crystal & case & method & remark & Nb(attacked)–O(leaving) distance [Å] & separation between the Nb under attack and the incoming molecule's O [Å] & distance between the attacking molecule's oxygen and the transferring hydrogen [Å] & distance between the leaving O and the transferred H [Å] \\
\hline
amorphous phase of Nb2O5 & reaction Nb-O + H2O → Nb-OH + H-O of one molecule with one Nb-O bond, product of attack on a representative 2 Å Nb–O bond, attacked Nb initially coordinated by 6 O, leaving O by 2 Nb at 163° to that bond & r2SCAN+rVV10 & a learned potential made the glass; other bonds change too; the attacked bond doesn't fully break & 2.18 & 2.19 & 2.33 & 0.97 \\